Simulation summary

compound  symmetry  system  functional  result
barium cobalt platinum oxide (Ba2CoPtO6)  P-3m1, trigonal  -  r2SCAN+U  highest magnetic moment on any atom 1.06 Bohr magnetons; magnetization 0.00 T; min(E_non-FM) − EFM -10 meV per magnetic atom
W2Co3Be  Cmcm  -  r2SCAN  bulk modulus B 242 GPa
sodium cobalt vanadium oxide (NaCo2VO6)  Cm, monoclinic  -  r2SCAN+U  ρ 4.09 g/cm^3; energy relative to the most stable decomposition products 129 meV atom⁻¹
intermetallic Co2NiBe2  I4/mmm, tetragonal  double counting: fixed, kelvin: 600  PBEsol+DMFT at 600 K with a fixed double counting  proportion of states on the magnetic ions at the poorer edge of the DMFT band gap, defined as 0 if the gap is absent or set by a broad band 0.0 %
intermetallic ScMnCo2  P3m1, trigonal  -  r2SCAN  highest magnetic moment on any atom 3.85 Bohr magnetons; magnetization 1.23 T; unsigned degree of spin polarisation at EF 35 %; min(E_non-FM) − EFM 21 meV per magnetic atom
lead cadmium chloride (Pb2CdCl6)  Pmc21, orthorhombic  -  r2SCAN+rVV10  ρ 5.81 g/cm^3; energy relative to the most stable decomposition products 68 meV atom⁻¹; cohesive energy (E_coh) 3.10 eV/atom
Cs2AgBr4  I4/mmm  -  r2SCAN+rVV10  heat of formation -1.35 eV/atom
MnSbF8  C2/m, monoclinic  -  r2SCAN+U+rVV10  mean atomic volume 12.3 Å3/atom
TlPd2Te3  R-3m  -  r2SCAN  ρ 7.73 g/cm^3; energy relative to the most stable decomposition products 15 meV atom⁻¹; cohesive energy (E_coh) 3.25 eV/atom
intermetallic Zr6RuSn2  P-62m, hexagonal  -  PBEsol, quasi-harmonic to first order  average linear thermal expansion coefficient at 300 K (PBEsol) 8.9 ×10⁻⁶ K⁻¹; average linear thermal expansion coefficient from 300 to 1000 K calculated with PBEsol 9.4 ×10⁻⁶ K⁻¹; average Grüneisen parameter at 300 K (PBEsol) 1.63; PBEsol thermal pressure coefficient at 300 K 3.14 MPa/K
rubidium tungsten fluoride (RbWF7)  R3m, rhombohedral  -  PBE  magnetic moment 0.00 μB/atom
barium zinc silicide (BaZnSi)  P63/mmc, hexagonal  -  HSE06  heat of formation -0.42 eV/atom